Calculated properties

orthorhombic IrAl5 (Pmmm) (+1.6% (010) biaxial strain) was studied in r2SCAN, where its atomic volume equals 15.2 Å3/atom. Within PBEsol, triclinic MgGa2TeSe3 (P1) is found to have an atomic volume of 26.6 Å3/atom.